Computed values

| Crystal | Space group | Case | Functional | Remark | Result |
|---|---|---|---|---|---|
| beta-Ga2O3 | #12 | complex formed by a gallium vacancy defect and a sulfur-on-oxygen substitution (v_Ga–S_O), q = -3, Ga sites with CN(O) = 4 (1.84–1.87 Å), 4 (1.84–1.87 Å) and 4 (1.84–1.87 Å), plus the O site with CN(Ga) = 3 (1.84–1.94 Å) | DFT (r2SCAN) | such values missed their lab check, which had only other elements | Ga 2p binding energy shift relative to defect-free bulk in the initial-state approximation (single atom 1.0 Å from the defect centre) -0.97 eV; Ga 2p binding energy shift relative to defect-free bulk in the initial-state approximation (single atom 2.4 Å from the defect centre) -1.42 eV; initial-state contribution to the Ga 2p XPS binding-energy shift from the pristine crystal, averaged over 2 atoms 5.5 Å from the defect centre -0.67 eV |
| wurtzite GaN | P63mc | Be on Ga's site next to a vacancy of N, charge +2 | DFT (r2SCAN) | such values missed their lab check, which had only other elements | Ga 2p E_B(defective) − E_B(pristine), initial state only, single atom, 3rd highest value of 3 kinds of site at 3.0 Å from the defect centre 0.79 eV; Ga 2p BE(defective) − BE(pristine), initial state only, single atom, 2nd highest value of 3 kinds of site at 3.0 Å from the defect centre 1.62 eV; initial-state ΔE_B(Ga 2p) w.r.t. perfect crystal (mean of 2 atoms at r = 3.0 Å from defect center, highest-valued of 3 site types at this r) 1.73 eV; initial-state contribution to the Ga 2p XPS binding-energy shift from the pristine crystal, averaged over 4 atoms 3.2 Å from the defect centre 0.55 eV; initial-state contribution to the Ga 2p XPS binding-energy shift from the pristine crystal, averaged over 2 atoms 3.6 Å from the defect centre 0.46 eV; initial-state contribution to the Ga 2p XPS binding-energy shift from the pristine crystal, averaged over 2 atoms 3.8 Å from the defect centre 0.49 eV |